[HSE06 ΔSCF on r2SCAN+rVV10 geometries] α-cristobalite SiO2(101) with 4.9 single silanols per nm², Sb atom (in C6H18ClSb2Si2; bonded to 2 Si and Sb) of the adsorbed product of the step O-SbCl2* + Sb(SiMe3)3 → O-SbCl(Sb(SiMe3)2)* + SiMe3Cl (earlier: SbCl3 binds at O-H and loses Cl as HCl), coverage 0.61 per nm² (remark: not checked against measurements; the product may have lower forms; less sure, as electrons probably drifted into a level that the hole pulls down): core-level Sb 3d5/2 binding-energy shift (relative to Sb bonded to 3 Si in gaseous Sb(SiMe3)3) = 0.32 eV
[binary-encounter-Bethe (BEB) theory on G0W0 levels//ωB97X-D3(BJ)] gaseous Fe(NO)2, name: dinitrosyliron (remark: not checked against measurements; spin-contaminated): total electron-impact ionization cross section at 10 eV = 0.218 Å², total electron-impact ionization cross section at 12 eV = 0.696 Å², total electron-impact ionization cross section at 15 eV = 1.52 Å², total electron-impact ionization cross section at 20 eV = 3.27 Å², total electron-impact ionization cross section at 30 eV = 6.19 Å², total electron-impact ionization cross section at 50 eV = 9.03 Å²
[r2SCAN+rVV10 + harmonic transition-state theory on rescaled rev-vdW-DF2 geometries and vibrations] outward migration of nitrogen at Ru(10-11), 3 N* per cell, areal density 4.5 nm⁻², weakest-binding N emerging from its minimum-energy site ≤ 2.15 Å deep to its minimum-energy surface site, other N* staying adsorbed (remark: not checked against measurements; almost no barrier, so only a formal rate): log10 k (k in s⁻¹) at 200 °C = 12.9, log10 k (k in s⁻¹) at 300 °C = 12.9, log10 k (k in s⁻¹) at 400 °C = 12.9
[harmonic transition-state theory on r2SCAN+rVV10//rev-vdW-DF2] Al(CH3)3* → Al(CH3)2* + CH3* on the (111) face of Al3Sc, Al/Sc-terminated, with 8.6 CH3 nm⁻² preadsorbed, surface cell area 1.16 nm² (remark: the same calculation in rev-vdW-DF2 missed its lab check on clean surfaces' barriers; the barrier may be too high, as the path starts above the reactants' lowest state): log10 of the forward rate constant in s⁻¹ at 200 °C = -10.0, log10 of the forward rate constant in s⁻¹ at 300 °C = -6.3, log10 of the forward rate constant in s⁻¹ at 400 °C = -3.8, 300 °C reverse rate constant per site at unit coverages, log10(k/s⁻¹) = 4.6, log10(reaction probability per collision from the gas) at 300 °C, site blocking by the layer ignored = -18.1
[PBEsol on r2SCAN geometries] Zn atom occupying an Ti site in amorphous Ru50Ti50, site-averaged (remark: the same calculation in r2SCAN missed its lab check; a learned potential made the glass; only 1 site gave a value; sites were chosen for an easy hop of the host's atom): ΔE_a vs Ti self-diffusion, vacancy hop (barrier difference − binding) = -0.03 eV
[transition-state theory on PBEsol with r2SCAN+rVV10's prefactor] Nb adatom at a close-packed Ir(100) step (remark: the same calculation in r2SCAN+rVV10 missed its lab check on barriers): jump rate per path over the step edge to the lower terrace at 25 °C = 3.3e-22 s⁻¹, jump rate per path over the step edge to the lower terrace at 100 °C = 2.1e-15 s⁻¹, jump rate per path over the step edge to the lower terrace at 250 °C = 1.3e-07 s⁻¹, jump rate per path over the step edge to the lower terrace at 400 °C = 0.0025 s⁻¹
[LAK on r2SCAN geometries] amorphous InGaZnO4 of low density (4.75 g/cm³), O atom (bonded to 1 Ga and 3 Zn; to 1 Ga and 2 Zn without the defect; 3.57 Å from the defect) at an O vacancy with one H 4.1 Å away (charge +1; as H on metal; the missing O was bonded to 2 Ga and 1 Zn; the metals nearest to the vacant site are Zn at 2.0 Å, Ga at 2.5 Å, Ga at 3.3 Å, In at 3.6 Å and In at 3.7 Å) (remark: such values missed their lab check; a learned potential made the glass; includes a lasting rearrangement of the glass; the sign means little, as η is near 1): electric quadrupole coupling constant C_Q of the O-17 nucleus = 3.52 MHz
[ωB97X-D3(BJ)] transition state of the gas-phase protolysis MoHCp(CO)3 + N2H4 → MoH(NH2NH)(CO)3 + CpH, via the spin-singlet route: d(Mo–C) of the breaking bond = 2.66 Å, Mo-C Mayer bond order (breaking bond) = 0.63, d(H–N) of the breaking bond = 1.38 Å, H-N Mayer bond order (breaking bond) = 0.31, length of the forming Mo–N bond = 2.14 Å, MBO of the forming Mo–N bond = 0.95
[r2SCAN] amorphous phase of In-Ga-Zn-O with 5:1:3 cation stoichiometry, O atom (bonded to 2 In and 2 Zn; 3.24 Å from the defect) at interstitial H (charge -1; as H on metal; nearest metals Zn at 1.7 Å, In at 1.9 Å, Zn at 2.5 Å, Ga at 2.9 Å and In at 3.2 Å) (remark: not checked against measurements; a learned potential made the glass; usually not the lowest form at this charge; without the cell's charged background, about 0.2 eV higher per unit of positive charge; with the core hole its sign may differ): initial-state O 1s core-level binding energy shift relative to the O average in the defect-free film = 0.12 eV, initial-state O 1s core-level binding energy shift relative to the same atom in the defect-free structure = -0.04 eV
[DD-r2SCAN] zinc-blende ZnS (F-43m), Co on Zn's site, net spin 3 μB at charge 0 and 2 μB at charge -1 (remark: such values missed their lab check): emission linewidth at 0 K for electron capture by the 0 charge state = 0.19 eV, full width at half maximum of the emission band at 0 K for hole capture at charge -1 = 0.21 eV
[rev-vdW-DF2] bare AlN(10-10), ordered monolayer of the amine C18H39N (R-NH2 → RNH2*, R = octadecyl) (remark: this kind of calculation missed its lab check; at one density or more, protons moved, so the layer isn't quite the equation's product): coverage Γ of lowest E per molecule (tested at 2.59, 3.24 and 4.32) = 2.59 molecules/nm²
[r2SCAN] Pd (Fm-3m), interstitial I (I_i), a further low-energy defect structure, 7 Pd adjacent to the I atom, which lies 1.79 Å from the closest ideal Pd site (remark: run without spin, though r2SCAN would give the crystal moments; rough, from a coarse k-mesh): Ω_rel = 37.5 Å3
[rev-vdW-DF2//r2SCAN+rVV10] H/Si(001)-(2×1) with ε∥ = −1.5%, neutral Pb atom on Si's site, 2.29 nm² surface cell (remark: r2SCAN+rVV10 missed its lab check): segregation energy from the ninth to the sixth atomic layer, negative if favourable = -0.02 eV
[harmonic transition-state theory on r2SCAN+rVV10//rev-vdW-DF2] the reaction MoOCl4* → MoOCl3* + Cl* on Si-terminated tetragonal MoSi2(112) precovered with 6.5 CH3 per nm², 1.24 nm² cell (remark: the same calculation in rev-vdW-DF2 missed its lab check on clean surfaces' barriers; the surface itself rearranges; the layer rearranges into a higher form than its reference, and a lower one may exist; an adsorbed state may be short-lived; the layer has a lower arrangement that the search missed; the barrier may be too high, as the path starts above the reactants' lowest state; may include a further rebuilding of the surface; may be too fast, as any rise to the separated fragments isn't counted): log10 of the forward rate constant in s⁻¹ at 200 °C = 5.8, log10 of the forward rate constant in s⁻¹ at 300 °C = 6.9, log10 of the forward rate constant in s⁻¹ at 400 °C = 7.8
[r2SCAN] amorphous phase of In-Ga-Zn-O with 5:1:6 cation stoichiometry, O atom (of those within 4 Å) whose 1s level changes most at an O vacancy holding two H (charge 0) (remark: such values missed their lab check; a learned potential made the glass; some sites include a lasting rearrangement of the glass): mean abs(C_Q) of ¹⁷O over 6 sites = 2.31 MHz, min abs(C_Q) of ¹⁷O over 6 sites = 1.51 MHz, largest absolute ¹⁷O quadrupole coupling constant C_Q among 6 sites = 3.11 MHz, site-to-site variation in the absolute ¹⁷O quadrupole coupling constant C_Q (1σ, 6 sites) = 0.54 MHz
[optB88-vdW on rev-vdW-DF2 geometries] bare Ag(111) surface, ordered monolayer of the alkyne C20H38 (R-C≡CH → RCC* + ½ H2, R = octadecyl), surface density 3.97 molecules per nm², 2 in each cell (remark: not checked against measurements; noisy by about 0.05 eV): work function of the surface without the monolayer = 4.80 eV
[DD-PBE0 on HSE06 geometries] GaN, Tc incorporated on the Ga sublattice, charge +2, spin 1, about C3v symmetry, nucleus: Ga with 4 N at 1.92 to 2.04 Å, 3.21 Å from the atom with the most spin, mean of 3 alike (remark: the isotropic part lacks core polarization): isotropic hf interaction constant a of ⁶⁹Ga = 33.9 MHz, ⁶⁹Ga anisotropic hyperfine parameter b (A∥ = a + 2b) = 3.48 MHz
[ωB97X-D3(BJ)] vapor-phase conversion of RhCl3 into RhH(GeH3)Cl3 via GeH4 oxidative addition (remark: a ground state's spin is unsure): Hirshfeld atomic charge on rhodium in reactant 1 = 0.47 e
[PBEsol ΔSCF on HSE06 geometries] amorphous HfO2 film on amorphous In3GaZn2O8, O atom (bonded to 1 H at 0.97 Å and 2 Hf at 2.10 to 2.29 Å; bonded to the added H; 1.4 Å into the amorphous HfO2 from the interface) at an O vacancy with added 2 H (charge +4; 0.7 Å into the amorphous HfO2 from the interface) in a stack (remark: atoms' shifts narrowly missed their lab check; one small model of the interface; includes a wider rearrangement of the stack; the passivant doesn't stay bonded at the defect): O 1s core-level shift with respect to the mean binding energy in the interior of a-HfO2 without the defect = 1.68 eV, initial-state contribution to the O 1s core-level shift relative to the mean line position inside defect-free amorphous HfO2 = 1.00 eV, total minus initial-state O 1s BE shift, both measured from the mean line inside the amorphous HfO2 with the defect absent = 0.68 eV
[ωB97M-V//r2SCAN+rVV10] MeOH adsorbed on fluorinated bixbyite In2O3(111), with 10.1 F per nm², molecularly adsorbed at 0.56 per nm² (remark: not checked against measurements; one of several forms of this termination): ΔE_ads (negative means binding) = -1.38 eV
[LDA on PBEsol geometries] a-Ru60W15C25, structure obtained by quenching the liquid (remark: some light atoms bonded to each other; a learned potential made the glass): g(E_F) = 0.73 states/(eV atom)
[r2SCAN+rVV10 on rescaled r2SCAN geometries] TaSi2 (P6_222), chlorine trapped by the tantalum vacancy (remark: not checked against measurements): common logarithm of the vacancy content per matrix atom that puts half of the Cl in Cl–vacancy complexes at 100 °C = -58.0, common logarithm of the vacancy content per matrix atom that puts half of the Cl in Cl–vacancy complexes at 400 °C = -32.4, common logarithm of the vacancy content per matrix atom that puts half of the Cl in Cl–vacancy complexes at 800 °C = -20.6
[r2SCAN+rVV10] a shorted capacitor of wurtzite Al0.86B0.14N (0001) between N-ended VN(111) electrodes, 8 cation planes thick, ordered alloy with zigzag chains of the rarer cation, rock-salt VN strained to fit the film, single domain, planes counted from the interface that the polarization points away from (remark: not checked against measurements; an electrode reconstructed; an interface reacted): polar cation–anion offset (out of plane, cation plane no. 7) = 0.56 Å, polar cation–anion offset (out of plane, cation plane no. 8) = 0.58 Å
[HSE06-D3(BJ)//r2SCAN+rVV10] (-111) surface of monoclinic HfO2, hydroxylated with 2.3 terminal and 2.3 bridging OH per nm², reaction O-H* + TiF4 → O-TiF3* + HF (first ligand exchange), 1.31 nm² supercell (remark: r2SCAN+rVV10 missed its lab check on barriers): barrier height ΔE‡ referenced to the adsorbed reactant state = 0.97 eV, saddle-point energy relative to the reactant asymptote = -2.00 eV, backward activation energy from the adsorbed product complex = 0.59 eV, overall barrier for reaction and desorption, taken as the largest uphill energy difference from any earlier to any later state = 0.97 eV